Computed values

| Crystal | Space group | Theory | Remark | Energy relative to the composition-weighted average of AlSb and AlAs in their F-43m forms [meV atom⁻¹] |
|---|---|---|---|---|
| Al4 As1 Sb3 | P-43m | B3PW91 | doubtful: it includes the strain energy of another functional's geometry | 27.57 |